amorphous HfO2 layer between (001)-oriented TiN electrodes with an additional 5.2 oxygen atoms per square nanometre, Ti atom (bonded to 4 N at 2.02 to 2.20 Å and 2 O at 2.07 to 2.23 Å; 2.2 Å from the defect's centre; in the electrode's outer plane) at an N vacancy (in the electrode's outer plane) in a stack by r2SCAN ΔSCF (remark: atoms' shifts narrowly missed their lab check; one small model of the interface; the stack has a lower, rebuilt form; atoms move off their sites) → Ti 2p3/2 core-electron binding energy (CEBE) from the Fermi level, with one-line calibration to experiment 456.00 eV, Ti 2p core-level shift relative to the mean binding energy inside the defect-free electrode 0.94 eV
rock salt titanium carbide [Fm-3m, No. 225], Ag_{Ti} defect by r2SCAN meta-GGA (remark: not checked against measurements) → elastic dipole P, with P_ij = P δ_ij (positive for expansion of the host) 5.4 eV
wz-AlN with a cation-site Gd concentration of 33.3%, (0001) film, +2% biaxial strain, one Al32Gd16N48 SQS by DFT (PBEsol) (remark: not checked against measurements) → a-axis length 3.421 angstrom, c lattice parameter 5.110 angstrom
gaseous IrF3Cl⁻, triplet, anion of: chlorotrifluoroiridium by ωB97X-D3(BJ) → Hirshfeld partial charge on iridium 0.26 e, algebraically smallest Hirshfeld charge of an individual fluorine atom -0.36 e, highest Hirshfeld charge on any F atom -0.27 e, Hirshfeld partial charge on chlorine -0.36 e, Hirshfeld spin on Ir 1.57, lowest Hirshfeld spin population on a single F atom 0.05